compound	space group	method	result
Hf3Pd4Sb4	Pm	DFT (r2SCAN)	average Bader volume of Hf 15.2 Å3; average Bader volume of Pd 19.6 Å3; average Bader volume of Sb 26.0 Å3
CaLaS<sub>2</sub>	P4/mmm, no. 123	DFT (r2SCAN)	reflectance at a wavelength of 450 nm 7 %; reflectance at a wavelength of 550 nm 11 %; reflectance at a wavelength of 633 nm 9 %; reflectance at a wavelength of 650 nm 9 %